Calculated properties

We ran r2SCAN meta-GGA on Ta3Nb7 (C2/m) and found that its shear modulus is 40 GPa and its Young's modulus is 111 GPa.
We ran r2SCAN+rVV10 on Ca2Ir2Si (C2/c) and found that its shear modulus is 45 GPa and its Young's modulus is 119 GPa.
When pyrite-type silicon diphosphide is calculated with r2SCAN meta-GGA, the shear modulus is 89 GPa and the Young's modulus is 214 GPa.
We ran r2SCAN meta-GGA on K2Mg2O3 (P21/c) and found that its shear modulus is 38 GPa and its Young's modulus is 97 GPa.